DFT results

formula & system & theory & remark & number of broken back bonds in the cell \\
\hline
restructured form of adsorbate-free C54-TiSi$_{2}$(001) after adsorbing 3.8 N per nm² & surface area of 1.57 nm² per cell & r2SCAN+rVV10 & a rebuilt layer, which a real surface needn't reach & 19 \\
diamond(111), with one H on each top C atom, after replacing 18.3 H per nm² by Cl & surface area of 0.88 nm² per cell & r2SCAN+rVV10 & a rebuilt layer, which a real surface needn't reach & 16 \\
F-adsorbed Ag(100) (θ = 18.1 F/nm², initially adsorbate-free surface) & surface area of 1.33 nm² per cell & r2SCAN+rVV10 & a rebuilt layer, which a real surface needn't reach & 104 \\
initially bare ZrN(100) with 7.2 N per 100 Å² replaced by O & surface area of 0.84 nm² per cell & r2SCAN+rVV10 & - & 0 \\